orthorhombic Na₂(NH₃)₃BC₃N₃ [Cmc2₁, No. 36] was studied in r2SCAN+rVV10, where its density ρ equals 1.33 g/cc.
Within DFT (r2SCAN), orthorhombic BaCl₂·H₂O [Pnma, No. 62] is found to have a density ρ of 3.32 g/cc. Measurements on it find a density of 3.28 g/cm³ (orthorhombic).
Within DFT (r2SCAN), Bi2CrS4 [C2/m] is found to have a density ρ of 6.04 g/cc.
orthorhombic MgMnInS₄ [Imma, No. 74] was studied in DFT (r2SCAN) (remark: elastically unstable), where its density ρ equals 3.64 g/cc.
Within r2SCAN+rVV10, triclinic C₁₂H₁₁ClN₄O [P1̄, No. 2] is found to have a density ρ of 1.55 g/cc.
Within r2SCAN+rVV10, hexagonal YAuS₂ [P6₃/mmc, No. 194] is found to have a density ρ of 5.53 g/cc.
Within DFT (r2SCAN), HfNbRu2 [Fm-3m] is found to have a density ρ of 12.1 g/cc.
Within r2SCAN+rVV10, tetragonal CuAuIn₂Se₄ [I4̄2m, No. 121] is found to have a density ρ of 6.54 g/cc.
Within DFT (r2SCAN), tetragonal InSn₄S₅ [I4/m, No. 87] is found to have a density ρ of 5.15 g/cc.
Within DFT (r2SCAN), monoclinic Rb₂S₂O₃·H₂O [C2/m, No. 12] is found to have a density ρ of 3.03 g/cc.
rhombohedral Nb₃Ru₄In [R3̄m, No. 166] was studied in DFT (r2SCAN), where its density ρ equals 10.4 g/cc.
monoclinic CaAg(SeO₄)₂ [C2/m, No. 12] was studied in DFT (r2SCAN), where its density ρ equals 4.06 g/cc.
Within DFT (r2SCAN), monoclinic Sr₂GaRuO₆ [C2/m, No. 12] is found to have a density ρ of 6.18 g/cc.
Within DFT (r2SCAN), Ca2La2Y [P-3m1] is found to have a density ρ of 3.77 g/cc.
Within r2SCAN+U, triclinic Cu₃Co₃Te₂O₁₆ [P1, No. 1] is found to have a density ρ of 5.68 g/cc and a ΔH_f (incl. SOC) of -0.837 eV per atom.
SrMgZn4 [F-43m] was studied in DFT (r2SCAN) (remark: elastically unstable), where its density ρ equals 5.35 g/cc.
Within DFT (r2SCAN), monoclinic ZnPdGaO₄ [C2/m, No. 12] is found to have a density ρ of 6.60 g/cc.
Within DFT (r2SCAN), Pd2Hg5 [P4/mbm] is found to have a density ρ of 14.2 g/cc.
tetragonal BiAlO₃ [I4/mcm, No. 140] was studied in DFT (r2SCAN), where its density ρ equals 8.81 g/cc. As measured, BiAlO3 (perovskite, R3c) has a density of 8.201 g/cm³ (from unit-cell volume).
tetragonal UMn₂Si₂ [I4/mmm, No. 139] was studied in DFT (r2SCAN), where its density ρ equals 8.07 g/cc.
tetragonal CaMgIn [P4/nmm, No. 129] was studied in DFT (r2SCAN) (remark: elastically unstable), where its density ρ equals 3.55 g/cc.
Within DFT (r2SCAN), monoclinic KEuSiS₄ [P2₁/m, No. 11] (remark: elastically unstable) is found to have a density ρ of 3.26 g/cc. Experimentally, KEuSiS4 (monoclinic) has a density of 3.345 g/cm³ (170 K, calculated from X-ray cell, X-ray diffraction).
Within DFT (r2SCAN), orthorhombic Y₄AlGe₈ [Pmm2, No. 25] is found to have a density ρ of 5.87 g/cc.
tetragonal Ta₃Au₄ [I4/mmm, No. 139] was studied in DFT (r2SCAN) (remark: elastically unstable), where its density ρ equals 18.1 g/cc.
monoclinic U₂Ru₃Si₅ [C2/c, No. 15] was studied in DFT (r2SCAN), where its density ρ equals 9.30 g/cc.
trigonal LaCrTaO₆ [P3̄1c, No. 163] was studied in r2SCAN+U, where its density ρ equals 6.52 g/cc.
Within DFT (r2SCAN), Mn2IrAl [F-43m] (remark: elastically unstable) is found to have a density ρ of 9.87 g/cc.
monoclinic Sr₂NiMoO₆ [P2₁/c, No. 14] was studied in r2SCAN+U, where its density ρ equals 5.80 g/cc.
Within DFT (r2SCAN), tetragonal Ti₂VRu₃ [P4/mmm, No. 123] is found to have a density ρ of 8.85 g/cc.
C14H14Cl2N4Pb [P2/c] was studied in r2SCAN+rVV10, where its density ρ equals 2.10 g/cc.
Within DFT (r2SCAN), La2Rh4PdAs3 [P-4m2] is found to have a density ρ of 9.13 g/cc.
tetragonal CuAuGa₂S₄ [I4̄, No. 82] was studied in DFT (r2SCAN), where its density ρ equals 5.53 g/cc.